According to r2SCAN, WV12Ta6TiS38 [P1] has a volume of 19.4 Å³/atom.

According to PBEsol, the W-Al compound WAl12 [Im-3] has a shear modulus of 61 GPa and a Young's modulus of 152 GPa.

At the HSE06 level, Fr3SbTe3 [Pnma] shows a computed band gap of 1.82 eV.

According to HSE06, diantimony pentoxide (Sb2O5) [Pnma] has a computed least direct gap of 2.34 eV.

At the r2SCAN level, Pb12O17 [P-1] shows a bulk modulus of 65 GPa.

According to r2SCAN+rVV10, hafnium cadmium boride (HfCdB) [P-3m1] has a magnetic moment of 0.00 μB/atom.

According to r2SCAN, Al7LiO2N6 [Pmc21] has a volume of 10.3 Å³/atom.

According to r2SCAN, the (110) face of vanadium diboride (VB2) [I41/amd] has a work function of 4.63 eV. When VB2 (P6/mmm) is measured, the work function is 4.03 eV (298 K).